Simulation summary

## BiTi2NCl2 in P2/m
optB86b-vdW results
magnetic moment: 0.00 μB per atom

## spinel cadmium indium selenide
DFT-r2SCAN results
formation energy: -0.72 eV per atom

## BrFGe in #33
r²SCAN+rVV10 results
magnetic moment: 0.00 μB per atom

## SnNbS2 in P63/mmc
r²SCAN+rVV10, from the optical spectrum results
plasma energy of the free electrons: 4.32 eV

## O$_{6}$Pb$_{2}$TaY in #225
DFT-r2SCAN results
magnetic moment: 0.00 μB per atom

## WO2F in P4/mmm
r²SCAN+rVV10, from the optical spectrum results
plasma energy of the free electrons: 5.21 eV

## CMgN$_{2}$Ti$_{2}$ in #164
DFT-r2SCAN results
density: 4.47 g/cm³
energy above competing phases: 34 meV/atom
cohesive energy: 6.06 eV/atom
states at Fermi level: 0.09 per eV per atom

## Mg$_{2}$NaPd$_{2}$Pt in #123, compare: mixture
LDA against the same mixture results
energy in LDA above the mixture of its competing phases: 48 meV per atom